First-principles data

Calculations on V3S2 in I4/mmm with RPA@r2SCAN yield a ΔE_f of -0.83 eV/atom.
With HSE06 hybrid DFT, we obtain for TiMo2Si2C5 in P3m1 a ΔE_f of 0.12 eV/atom.
Calculations on GaAsO4 (gallium arsenate) in Cmmm with RPA@r2SCAN yield a ΔE_f of -1.72 eV/atom. As measured, GaAsO4 (P3121) has a formation enthalpy of -240.6 kcal/mol (298 K).
Calculations on Rb2I2Br3Cl in R3m with SG4 yield a ΔE_f of -1.04 eV/atom.
With rev-vdW-DF2, we obtain for Pd3IrGeSi3 in R3 a ΔE_f of -0.38 eV/atom.
With DFT (PBEsol), we obtain for ZrAuZnSn in Pmmm a ΔE_f of -0.46 eV/atom.
Calculations on Ta3NbV2C6 in P4mm with optB88-vdW yield a ΔE_f of -0.60 eV/atom.
Calculations on Pb4HgS5 in I4 with DFT-LDA (remark: doubtful) yield a ΔE_f of -0.62 eV/atom.